First-principles data

Calculations on substitutional silver on the hafnium site in hafnon (hafnium silicate) with r²SCAN (remark: this charge state isn't settled) yield an Ag–O nearest-neighbour bond length for charge -2 of 2.17 angstrom, a Δr(Ag) from the lattice site, q = -2 of 0.00 angstrom, an Ag–O nearest-neighbour bond length for charge -3 of 2.27 angstrom and a Δr(Ag) from the lattice site, q = -3 of 0.00 angstrom.
With HSE, we obtain for substitutional silver on the germanium site in quartz-type germanium dioxide an Ag–O nearest-neighbour bond length for charge +3 of 1.92 angstrom, a Δr(Ag) from the lattice site, q = +3 of 1.88 angstrom, an Ag–O nearest-neighbour bond length for charge +2 of 1.98 angstrom, a Δr(Ag) from the lattice site, q = +2 of 1.73 angstrom, an Ag–O nearest-neighbour bond length for charge +1 of 2.00 angstrom and a Δr(Ag) from the lattice site, q = +1 of 1.60 angstrom.
Calculations on substitutional silver on the lead site in Pb2ZrTiO6 (PZT 50/50) (R3m) (on the 3a site with 9 O neighbours at a mean 2.77 Å) with DD-RSH-CAM yield an Ag–O nearest-neighbour bond length for charge +1 of 1.97 angstrom, a Δr(Ag) from the lattice site, q = +1 of 1.45 angstrom, an Ag–O nearest-neighbour bond length for charge -1 of 2.61 angstrom, a Δr(Ag) from the lattice site, q = -1 of 0.17 angstrom, an Ag–O nearest-neighbour bond length for charge -2 of 2.59 angstrom and a Δr(Ag) from the lattice site, q = -2 of 0.14 angstrom.